Simulation summary

Ti2NbAl5 (I4/mmm) was studied in r²SCAN, where its states at the Fermi level equals 0.61 per eV per atom.
Ca₂Mg₆Sn₃ (P6̄2m) was studied in r²SCAN, where its field gradient Vzz (Ca) equals -0.31 ×10²¹ V/m², its field gradient's asymmetry (Ca) equals 0.00, its quadrupole coupling size (Ca) equals 0.310 MHz, its highest NQR line (Ca) equals 0.066 MHz, its field gradient Vzz (Sn) equals 6.35 ×10²¹ V/m² and its field gradient's asymmetry (Sn) equals 0.59.
TiO₂ (titanium dioxide) (Pnma) was studied in r2SCAN shifted to the HSE06 gap, where its onset of direct absorption at 1 per μm equals 4.10 eV, its calculated onset above band gap equals 0.30 eV, its onset of direct absorption at 10 per μm equals 4.40 eV, its direct absorption at 589 nm equals 0.00 per μm and its efficiency of an ideal solar cell 0.5 μm thick by direct absorption equals 0.0 %.
Within r²SCAN, Zr9Pt11 (I4/m) (remark: elastically unstable) is found to have an elastic constant (C16) of -35.8 GPa.
Pd₂Pt₄Ag (C2/m) was studied in r²SCAN, where its volume equals 15.4 Å³ per atom.
Within HSE06, CsUTeO₆ (Imma) is found to have a calculated least direct gap of 2.86 eV.
ilmenite-type potassium metaantimonate was studied in r²SCAN, where its gap slope with pressure equals 71.1 meV/GPa, its calculated gap slope with log volume equals -5.00 eV, its calculated least direct gap slope with log volume equals -5.29 eV and its hydrostatic bulk modulus equals 70.3 GPa.
Within r²SCAN, KLiZrS3 (P21/m) is found to have a nearest neighbours (Li–S) of 2.35 Å, a nearest neighbours (Zr–S) of 2.48 Å and a nearest neighbours (K–S) of 3.22 Å.